First-principles data

Formula, Symmetry, Method, Result
monoclinic Re3S4Cl, P2_1/c, r2SCAN shifted to the HSE06 gap, "refractive index nb at 589 nm 3.02; refractive index (589 nm, nearly ⊥ ab plane) 3.04; n (λ = 589 nm, E at 7° to a) 3.30"
rhombohedral CrZnF6, R-3, r2SCAN+U shifted to the HSE06 gap, "ordinary refractive index at 589 nm 1.68; n (E ∥ c, λ = 589 nm) 1.69"
trigonal Cr2AcKO8, P-3m1, r2SCAN shifted to the HSE06 gap, "ordinary refractive index at 589 nm 1.91; n (E ∥ c, λ = 589 nm) 1.96"
triclinic C15H11Cl2NO2, P-1, r2SCAN+rVV10 shifted to the HSE06 gap, "refractive index (589 nm, 23° from c) 1.64; refractive index n for 589 nm light polarised nearly normal to the b–c plane 1.98; refractive index n at 29° from [010] (λ = 589 nm) 2.04"
trigonal VBaTlF6, P3m1, r2SCAN+U shifted to the HSE06 gap, "ordinary refractive index at 589 nm 1.70; n (E ∥ c, λ = 589 nm) 1.67"
C8H8O4F2, P-1, r2SCAN+rVV10 shifted to the HSE06 gap, "refractive index (589 nm, 21° from c) 1.47; refractive index n at 27° from [010] (λ = 589 nm) 1.70; n (λ = 589 nm, E at 38° to a) 2.37"
monoclinic ScSO5H, C2/c, r2SCAN shifted to the HSE06 gap, "n (λ = 589 nm, E at 29° to a) 1.64; refractive index nb at 589 nm 1.68; refractive index (589 nm, 59° from c) 1.69"
monoclinic C10H8O8Zn, C2/c, r2SCAN+rVV10 shifted to the HSE06 gap, "refractive index (589 nm, 3° from c) 1.81; refractive index n for 589 nm light polarised nearly normal to the b–c plane 1.98; refractive index nb at 589 nm 2.34"
orthorhombic SnPbBrCl3, Cmcm, r2SCAN+rVV10 shifted to the HSE06 gap, "refractive index at 589 nm for light polarized along a 2.16; refractive index nb at 589 nm 2.09; n (E ∥ c, λ = 589 nm) 2.30"
monoclinic CaBa2B2S6, C2/m, r2SCAN shifted to the HSE06 gap, "refractive index (589 nm, 11° from c) 2.03; refractive index nb at 589 nm 2.30; n (λ = 589 nm, E at 18° to a) 2.35"
rhombohedral BiNa3Cl6, R-3, r2SCAN+rVV10 shifted to the HSE06 gap, "ordinary refractive index at 589 nm 1.82; n (E ∥ c, λ = 589 nm) 1.87"
SrLaAgSeS2, Cmcm, r2SCAN+rVV10 shifted to the HSE06 gap, "refractive index at 589 nm for light polarized along a 2.63; refractive index nb at 589 nm 2.57; n (E ∥ c, λ = 589 nm) 2.59"
orthorhombic CuYO3, Pbcm, r2SCAN shifted to the HSE06 gap, "refractive index at 589 nm for light polarized along a 2.30; refractive index nb at 589 nm 2.56; n (E ∥ c, λ = 589 nm) 2.92"
triclinic Zr4Li3F19, P-1, r2SCAN shifted to the HSE06 gap, "refractive index n at 45° from [010] (λ = 589 nm) 1.49; refractive index (589 nm, 39° from c) 1.51; n (λ = 589 nm, E at 29° to a) 1.52"
triclinic C4H13N3NiO6V2, P-1, r2SCAN+rVV10 shifted to the HSE06 gap, "refractive index n at 61° from [010] (λ = 589 nm) 1.84; refractive index n at 31° from [010] (λ = 589 nm) 1.89; refractive index (589 nm, 33° from c) 1.91"
monoclinic Li3SO4H, P2_1/m, r2SCAN+rVV10 shifted to the HSE06 gap, refractive index n for 589 nm light polarised normal to (001) 1.57; refractive index nb at 589 nm 1.64; refractive index at 589 nm for light polarized along a 1.65